Computed values

Task: estimate the PET-MAD-S 1.6 (machine-learned potential) result for Ag4AuSnSb2 (P-4m2, no. 115).
Answer: volume 20.7 Å^3/atom

Q: What does DFT (PBEsol) give for BaTaO3 (Pm-3m)?
A: The compression modulus is 197 GPa.

Q: What does DFT (PBEsol) give for Nb3AlN2 (P63/mmc) (-3% biaxial strain in the (0001) plane)?
A: The mean density of states in a window of roughly ±0.4 eV centred on EF is 0.600 states/eV per atom, the energy difference ΔE with respect to the unstrained lattice is 20.06 meV per atom and the average in-plane stress (tensile positive) is -1.346 GPa.

Task: estimate the MACE-MPA-0 (machine-learned potential) result for Sc2Mn2Ga2C (C2/m, no. 12).
Answer: compression modulus 96 GPa

Task: estimate the hybrid DFT (HSE06) result for Sr4ZnO5 (I4) (on the lattice of Ca4ZnO5).
Answer: computed lowest direct band-gap energy E_dir 4.856 eV

Task: estimate the TASK result for RbLiCuAs (P2_1/m, no. 11).
Answer: computed band gap 1.03 eV

Q: What does DFT (PBEsol) give for Na3CaYS4 (P-43m, no. 215)?
A: The compression modulus is 42 GPa.

Q: What does hybrid DFT (HSE06) give for SrY2S4 (P2/m, no. 10)?
A: The Debye temperature from elastic constants is 336.9 K.